First-principles data

[r2SCAN meta-GGA] orthorhombic EuB₅O₇F₃ (space group Cmc2₁, No. 36): magnetic moment at the Eu site = 6.77 Bohr magnetons
[r2SCAN meta-GGA] orthorhombic KGdCO₃F₂ (space group Fddd, No. 70): energy above the ground-state hull = 0.0 meV atom⁻¹, cohesive energy (E_coh) = 5.78 eV/atom, mass density = 4.59 g/cm³
[r2SCAN shifted to the HSE06 gap] LiMgPO4 (space group Pnma): RI at 589 nm (along a) = 1.61, RI at 589 nm (along b) = 1.60, refractive index for 589 nm light polarised parallel to the c-axis = 1.63
[r2SCAN+rVV10] monoclinic ScBa₂Cl₇ (space group P2₁/c, No. 14): number of 5p electrons per barium atom in filled states = 6.0, occupied Ba 5p band centre relative to the VBM = -10.91 eV, number of 3d electrons per scandium atom in filled states = 1.5, number of 3p electrons per chlorine atom in filled states = 5.6, occupied Cl 3p band centre relative to the VBM = -1.59 eV
[HSE06 hybrid DFT] orthorhombic ScLa₃O₆ (space group Cmc2₁, No. 36): calculated minimum direct band gap = 5.47 eV, calculated Eg^SOC = 5.41 eV
[r2SCAN meta-GGA] orthorhombic PdBaH₄ (space group Cmcm, No. 63): average volume per atom = 12.3 A^3/atom
[r2SCAN+rVV10] tetragonal Ni₅SiS₂ (space group I4/mmm, No. 139): DOS at EF = 0.40 per eV per atom
[r2SCAN+rVV10] tetragonal Ba₈As₅F (space group I4̄, No. 82): electron effective mass in the ab plane = 0.92 m₀, electron effective mass along c = 0.27 m₀
[r2SCAN meta-GGA] orthorhombic IrRuCoTa (space group Pmmm, No. 47): unscreened plasma energy of the conduction electrons = 4.69 eV, lowest principal unscreened plasma frequency = 3.60 eV, lowest volume plasmon energy Ep = 9.86 eV, absorptance averaged over the solar spectrum in the opaque limit = 38 %, daylight transmittance of a 10 nm film = 11 %, width of the photon-energy range with hyperbolic dispersion = 0.00 eV
[r2SCAN meta-GGA] orthorhombic Ni₃Dy₂Si₅ (space group Ibam, No. 72): mean imaginary dielectric constant ε₂ due to interband transitions at wavelengths of 800 to 2500 nm = 36
[r2SCAN meta-GGA] orthorhombic YAsS (space group Pnma, No. 62): stiffness coefficient c11 = 169 GPa, stiffness coefficient c12 = 38.4 GPa, stiffness coefficient c13 = 40.0 GPa, stiffness coefficient c22 = 182 GPa, stiffness coefficient c23 = 57.4 GPa, stiffness coefficient c33 = 170 GPa
[r2SCAN meta-GGA] K2Tl2IrO6 (space group C2/m): stiffness coefficient c44 = 15.6 GPa, stiffness coefficient c55 = 22.0 GPa, stiffness coefficient c66 = 43.6 GPa, stiffness coefficient c15 = -4.6 GPa, stiffness coefficient c25 = 0.8 GPa, stiffness coefficient c35 = -7.0 GPa